Simulation summary

At the DFT (PBE) level, tetragonal AgInCr2O8 [I-4] (remark: doubtful) shows an atomic volume of 12 A^3/atom. According to DFT (PBE), rhombohedral In2GaAlSe6 [R3] has an atomic volume of 24 A^3/atom. At the PBE+U level, Eu2CdB6O12 [R-3] shows a net spin moment of 0.7 μ_B/atom. At the GLLB-SC level, SiO2 [C2/c] (-0.75% uniaxial strain along [100]) (remark: doubtful) shows a hole effective mass m_h* harmonically averaged over directions of 3.349 m_e. According to HSE06@PBE, zinc-blende BeS (+0.75% uniaxial strain along [001]) has a calculated minimum vertical band gap of 6.764 eV. According to PET-OMat-S (machine-learned potential), trigonal HgMg2Te3 [P3m1] has an E_form of -0.6 eV atom⁻¹. At the SCAN level, FeCo4 [C2/m] shows a D(E) averaged from about 0.2 eV below to about 0.2 eV above E_F of 0.599 states/eV per atom, a spin polarization near the Fermi level of -57.28 % and a maximum site-projected spin moment of 2.762 μB. At the PET-OMAD-S (machine-learned potential) level, trigonal Y3AlN4 [P3m1] (on the lattice of In3AlN4) shows a B_0 of 188 GPa. At the DFT (PBEsol) level, Ti3Se4 [C2/m] (+3% shear strain between [001] and [010]) shows a net spin moment of 0.0 μ_B/atom. In experiments on unstrained ZrO2 (tetragonal, P42/nmc), the band gap is 5.8 eV. According to DFT (PBEsol), t-ZrO2 (-2.4% biaxial strain in the (001) plane) has a calculated bandgap of 4.1 eV. At the rev-vdW-DF2 level, monoclinic GaAlSe3 [C2/m] (remark: doubtful: the gap is so narrow that the bands may be inverted) shows a hole effective mass m_h* harmonically averaged over directions of 0.393 m_e. According to PBE+D3, a sheet of ZnIn2O4 has a D(E) averaged from about 0.2 eV below to about 0.2 eV above E_F of 0.182 states/eV per atom.